According to r2SCAN+rVV10 on rev-vdW-DF2 geometries, an ordered monolayer of the carboxylic acid C9H18O2 (R-COOH → RCOO* + H*, R = octyl, H* on a surface anion) on anatase-type TiO2 with a clean exposed (101) plane (2.58 molecules per nm², 1 per cell) (remark: not checked against measurements) has a monolayer formation energy per molecule from the uncoated substrate and the vapor (negative values favorable) of -2.03 eV.
At the r2SCAN level, hydrogen interstitial close to the amorphous HfO2/amorphous In3GaZn2O8 interface (3.0 Å into the amorphous In3GaZn2O8 from interface 1, bonded to 1 O at charge +1, bonded to 1 Ga + 1 In at charge -1, Fermi level at the VBM of amorphous In3GaZn2O8, against H2 molecules) (remark: one site in one model; not checked against measurements) shows a formation energy of the +1 charge state of -1.87 eV, a formation energy of the 0 charge state of 2.21 eV and a formation energy of the -1 charge state of 2.79 eV.
According to transition-state theory on r2SCAN+rVV10, the reaction Hf(NMe2)4 → C8H23HfN4* + H* (by C-H scission; Hf(NMe2)4 = tetrakis(dimethylamido)hafnium) at a full inhibitor layer of aniline (bound by aniline → C6H6N* + H*; 4.5 per nm²) on pristine C54-TiSi2(001) (1.57 nm² cell, gas at 10 Pa) (remark: not checked against measurements; a higher saddle may lie on the way; the inhibitors move aside, over an unknown barrier; the slab has a lower form; with estimated vibrations) has an Arrhenius activation energy at 250 °C, relative to the adsorbed state of 2.71 eV, a log10(A / s⁻¹) for the reaction from the adsorbed state at 250 °C of 8.1, a decadic logarithm of the rate coefficient in s⁻¹ for reaction out of the adsorbed state at 250 °C of -18.0, a log10(k_rev/s⁻¹) at 250 °C of 1.6 and a log10 of the reactive sticking coefficient at 250 °C of -32.0.
According to scalar-relativistic LDA, an isolated pair of neutral K and Pb atoms (lowest electronic state found, classical scattering by the repulsive part of the potential, by centre-of-mass energy) (remark: not checked against measurements) has a momentum-transport cross section for collisions at 100 eV of 4.95 Å², a momentum-transport cross section for collisions at 300 eV of 2.98 Å², a momentum-transport cross section for collisions at 1000 eV of 1.59 Å² and a momentum-transport cross section for collisions at 3000 eV of 0.820 Å².
According to RPBE on r2SCAN+rVV10 geometries, one Mn atom on substrate-free monolayer 1H-MoSe2 with a Mo-centred vacancy complex that includes all six Se neighbours, three from each face (remark: not checked against measurements; the empty opening is metastable; leaving the opening costs more; a lower state that displaces an atom of the sheet isn't counted) has an activation energy for penetration of the sheet from its lowest-energy site of 0.38 eV.
According to r2SCAN, a TaC(111) slab (Fm-3m, #225) (15.5 Å slab, relaxed in the 1×1 cell, cut between atomic planes 1.29 Å apart, with C outermost on one side and Ta on the other, on the side cut with Ta outermost, for the C atom 1.12 Å below the outermost atom) has an atomic displacement along the outward surface normal from the bulk-truncated position of 0.07 Å, a magnitude of the lateral shift from the unrelaxed bulk position of 0.00 Å, a q_Bader of -1.99 e and a closest C-Ta contact of 2.14 Å.
According to harmonic transition-state theory on rev-vdW-DF2, the reaction cyclo[C(CH3)(NCH3)N(CH3)Si]* → SiN(C(CH3)(NCH3))(CH3)* on Ru(10-11) (remark: this method missed its lab check on barriers; DFT didn't follow the whole path) has a log10 kb(300 °C) in s⁻¹, backward reaction of 4.9.
At the r2SCAN+rVV10 level, a freestanding HfO2 membrane with (101) faces and 12 cation layers, derived from the polar oIII polymorph (Pca2_1) (polar axis c, 1×2 cell, with 1 × (O²⁻ added on the positive face and O²⁻ taken off on the negative face) per 73 Å² cell) (remark: not checked against measurements) shows an average cation Bader charge in cation layer 7 (counted from the positive polar surface) of 2.66 e, an average cation Bader charge in cation layer 8 (counted from the positive polar surface) of 2.66 e, an average cation Bader charge in cation layer 9 (counted from the positive polar surface) of 2.66 e, an average cation Bader charge in cation layer 10 (counted from the positive polar surface) of 2.66 e, an average cation Bader charge in cation layer 11 (counted from the positive polar surface) of 2.65 e and an average cation Bader charge in cation layer 12 (counted from the positive polar surface) of 2.58 e.
At the transition-state theory on HSE06-D3(BJ)//r2SCAN+rVV10 level, the reaction Ru(tmm)(CO)3 → Ru(tmm)(CO)2* + CO (Ru(tmm)(CO)3 = tricarbonyl(trimethylenemethane)ruthenium) at a full inhibitor layer of acetic acid (bound by AcOH + OH* → C2H3O2* + H2O; 5.4 per nm²) on OH-terminated amorphous Al2O3 (7.2 OH nm⁻²) (1.11 nm² cell, gas at 10 Pa) (remark: not checked against measurements; a higher saddle may lie on the way; a surface atom is drawn up, over an unknown barrier; an unconfirmed saddle; one patch of a glass that a learned potential made; the reference layer relaxed to a lower form; the slab has a lower form; with estimated vibrations) shows a decadic logarithm of the rate coefficient in s⁻¹ for reaction out of the adsorbed state at 250 °C of -17.6.
At the r2SCAN-D4//ωB97X-D3(BJ) level, gaseous AuCl(PF3) (name: chloro(trifluorophosphine)gold) (remark: not checked against measurements) shows a VIE of 10.28 eV, an adiabatic ionization energy of 10.17 eV, a VEA of 0.35 eV, an adiabatic electron affinity EA_ad of 1.15 eV and a vertical detachment energy of the anion of 3.73 eV.
According to rev-vdW-DF2, a C monomer on the bare TiN(111) surface with Ti termination (remark: the program warned about an electronic state) has an adatom–Ti bond length (shortest) at the most stable site of 1.99 Å, a zad − z_top(clean) at the lowest-energy site of 1.20 Å, a Bader charge q in the most favorable site of -1.46 e and an adatom spin moment magnitude (Hirshfeld) at the preferred adsorption site of 0.01 μB.
At the HSE06 level, near-interface Ga_Hf in an a-HfO2/a-InGaZn4O7 stack (6.1 Å into the amorphous HfO2 from interface 1, at a site bonded to 7 O) (remark: one site in one model) shows a net magnetic moment (spin only) in charge state -1 of 0.00 μB, a d_min of the Ga atom (bond to O, q = -1) of 1.871 Å and an IAO atomic charge of Ga for the defect in charge state -1 of 1.03 e.
According to rev-vdW-DF2, In(CH3)3 adsorbate on the bare Al(111) surface (coverage 0.91 per nm², intact) (remark: the same calculation in r2SCAN+rVV10 missed its lab check; at best metastable, as a reacted form is lower in r2SCAN+rVV10) has an adsorption energy E_ads (negative = exothermic) of -0.73 eV.
At the r2SCAN-D4/SMD//B3LYP-D4 level, the aqueous-phase HCl attack that cleaves the Hf–O bond of the Hf-silicate model cluster Hf(OH)3-OSi(OH)3 (3 further explicit waters, etchant at 1 mol/L, its parts already together, a path on which the metal first binds the new group) (remark: this method missed its lab check; no saddle was found, so a constrained structure stands in for it; includes the metal's uptake of water; the metal may hold too few waters; forms with a further bridge, which can be much lower, were left out) shows a free energy of the third transition state (Hf-O bond breaking) with respect to the isolated reactants at 25 °C of -14.4 kJ mol⁻¹.
According to rev-vdW-DF2, scission of surface-bound Mo(CO)6 into surface-bound Mo(CO)5 and CO on Mo(110) (remark: this method missed its lab check) has an activation energy (Ea) relative to the adsorbed reactant state of 0.08 eV and an apparent activation barrier, referenced to the gas-phase reactant of -4.61 eV.
According to HSE06 on r2SCAN geometries, an O atom (bonded to 3 In and 1 Ga; 2.37 Å from the defect) at an O vacancy holding one H (charge +1; as H on metal; the missing O was bonded to 3 In and 1 Ga; nearest metals In at 2.0 Å, In at 2.2 Å, In at 2.3 Å, Ga at 2.9 Å and In at 3.7 Å) in amorphous In-Ga oxide (In:Ga = 3:1) (remark: such values missed their lab check; a learned potential made the glass) has a C_Q (e²qQ/h) of ¹⁷O of -2.34 MHz.
According to rev-vdW-DF2, the reaction W(CH3)2* → W(CH2)(CH3)* + H* on Si-terminated tetragonal WSi2(112) (remark: the barrier may be too low, as DFT didn't follow the whole path) has a length of the breaking C-H bond in the transition state of 1.80 Å, a magnitude of the TS imaginary frequency with the slab atoms held fixed of 664 cm^-1, a Bader charge on the adsorbate in the transition state (net) of -1.33 e and a ZPE correction to Ea,fwd of -0.11 eV.
According to r2SCAN, an O atom (bonded to 3 Ga; 2.64 Å from the defect) at an O vacancy (charge +2; the missing O was bonded to 1 Ga and 2 Zn; nearest metals Ga at 2.3 Å, Zn at 2.9 Å, Ga at 2.9 Å, Zn at 2.9 Å and Ga at 3.3 Å) in non-crystalline Ga-Zn oxide of metal composition Ga:Zn = 5:1 (remark: such values missed their lab check; a learned potential made the glass) has a C_Q (e²qQ/h) of ¹⁷O of 6.41 MHz and an asymmetry parameter of the nuclear quadrupole interaction of 0.36.
At the r2SCAN-D4//ωB97X-D3(BJ) level, the OsS⁺ + S + 2e⁻ channel in electron ionization of gaseous OsS2 (remark: not checked against measurements; a ground state's spin is unsure) shows a thermochemical threshold Eth(0 K) of 13.53 eV.
According to PBE0-D4//rev-vdW-DF2, solid Ga(py)I3 (molecular crystal, space group P-1, 2 formula units per primitive cell) (remark: the same calculation in rev-vdW-DF2 missed its lab check on differences between like compounds) has a static energy of sublimation ΔE_sub, phonons and molecular vibrations excluded of 134.1 kJ mol⁻¹, a sublimation enthalpy ΔH_sub at 298 K of 128.9 kJ mol⁻¹ and a DFT-D4 dispersion term in the electronic sublimation energy of 117.6 kJ mol⁻¹.
At the r2SCAN level, a Zn atom (bonded to 4 O; 3.75 Å from the defect) at interstitial H (charge -1; as a hydroxyl; nearest metals Zn at 2.2 Å, Zn at 2.4 Å, In at 2.8 Å, Ga at 2.9 Å and Zn at 3.1 Å) in amorphous InGaZnO4 (remark: such values missed their lab check; a learned potential made the glass; metals trap two of the electrons, and in HSE06 such forms are almost never as stable as charge +1; includes a lasting rearrangement of the glass) shows a ⁶⁷Zn quadrupole coupling C_Q (eQV_zz/h) of 22.7 MHz and an asymmetry parameter of the nuclear quadrupole interaction of 0.63.
At the r2SCAN level, phosphorus replacing oxygen in rhombohedral LiNbO3 (R3c, #161) shows a Bader charge on P for defect charge state q = +5 of 2.20 e, a Bader charge on P for defect charge state q = +3 of 1.37 e and a Bader charge on P for defect charge state q = -1 of -1.01 e.
According to binary-encounter-Bethe (BEB) theory on Hartree-Fock orbitals with an ωB97M-V threshold, gaseous Si(OEt)3 (name: triethoxosilicon) (remark: not checked against measurements) has a rate coefficient for ionization by electron impact (Maxwell–Boltzmann distribution, k_BT_e = 2 eV) of 5.2e-16 m³/s, a rate coefficient for ionization by electron impact (Maxwell–Boltzmann distribution, k_BT_e = 3 eV) of 3.6e-15 m³/s, a rate coefficient for ionization by electron impact (Maxwell–Boltzmann distribution, k_BT_e = 5 eV) of 2.4e-14 m³/s and a rate coefficient for ionization by electron impact (Maxwell–Boltzmann distribution, k_BT_e = 10 eV) of 1.4e-13 m³/s.
At the HSE06 level, oxygen replacing sulfur in 3R-MoS2 (R3m, #160) (on the 3a site with 3 Mo neighbours at a mean 2.40 Å) shows a sole stable charge state of 0.00 e.
At the B3LYP-D4/C-PCM level, rupture of the Si–O linkage of Si(OSiH3)F2-OSiH3 (a molecular model of SiO2) in water on attack by HO2⁻ (whose O–O linkage stays intact) (3 further explicit waters, etchant at 1 mol/L, associative path) (remark: this method missed its lab check) shows a Gibbs free energy increase at 25 °C between the two points that define the ωB97M-V barrier of 68.5 kJ mol⁻¹.
At the r2SCAN level, interstitial aluminum in Dy2O3 (Ia-3, #206) (remark: this charge state isn't settled) shows a Bader charge on Al for defect charge state q = 0 of 1.34 e and a Bader charge on Al for defect charge state q = -1 of 0.34 e.
According to r2SCAN+rVV10, the reaction N-H* + RuCpEt(CO)2 → N-RuEt(CO)2* + CpH (RuCpEt(CO)2 = dicarbonyl(cyclopentadienyl)(ethyl)ruthenium) on a-Si3N4 slab terminated by NH2 (4.3 nm⁻²) and NH (4.3 nm⁻²) (1.16 nm² cell) (remark: not checked against measurements; its edge-sharing tetrahedra may be unusually reactive; one patch of a glass that a learned potential made; the slab has a lower form) has a reaction energy from the separated reactants to the adsorbed products of 0.45 eV, a reaction energy between isolated reactants and isolated products of 1.13 eV and a ΔE_des (gaseous product) of 0.67 eV.
At the r2SCAN+rVV10 level, wurtzite-structure AlN containing 25 at.% zinc and 12.5 at.% tantalum relative to total cations (stress-free, one quasi-random Al30Zn12Ta6N48 cell) shows a clamped static relative permittivity perpendicular to the c axis of 9.61 and a static dielectric constant along c at fixed strain of 12.16.
According to r2SCAN on r2SCAN+rVV10 geometries, a Mo atom (bonded to 2 O and 2 Cl, and to 3 Co and 2 Si of the surface) of intact adsorbed MoO2Cl2 on bare CoSi2(111), ending in a Si-Co-Si trilayer (coverage 0.91 per nm²) (remark: partly dissociated, with a bond stretched by over 18%) has a net Bader charge of the molybdenum atom in the ground state of 1.30 e, an atoms-in-molecules (AIM) charge on Mo with the core vacancy present and its charge counted of 0.80 e and a number of electrons gained by the adsorbate on core-hole formation from Bader analysis, which overestimates the charge transfer of 1.36.
At the r2SCAN level, an In atom (bonded to 6 O at 2.11 to 2.24 Å) in a-InGaZnO (In:Ga:Zn = 3:1:1) (defect-free, quenched sample 1) (remark: such values missed their lab check, which had only other elements; a learned potential made the glass) shows a ¹¹⁵In NQCC (C_Q) of 117 MHz and an asymmetry parameter of the nuclear quadrupole interaction of 0.49.
According to scalar-relativistic r2SCAN, a free pair of neutral aluminum and vanadium atoms (lowest electronic state found, spin-unrestricted) has a net unpaired electron count at an internuclear distance of 1.2 Å of 2, a net unpaired electron count at an internuclear distance of 1.3 Å of 2, a net unpaired electron count at an internuclear distance of 1.4 Å of 2, a net unpaired electron count at an internuclear distance of 1.5 Å of 2, a net unpaired electron count at an internuclear distance of 1.8 Å of 6 and a net unpaired electron count at an internuclear distance of 2 Å of 6.
According to HSE06 at r2SCAN's lattice, the boron-nitrogen pair (B_Si–N_Si) in diamond cubic Si (charge 0, C3v symmetry, local vibrational mode: the highest of 2, 2-fold degenerate) has a vibrational wavenumber in the harmonic approximation using a cell with 64 sites and a single k point of 704 cm^-1.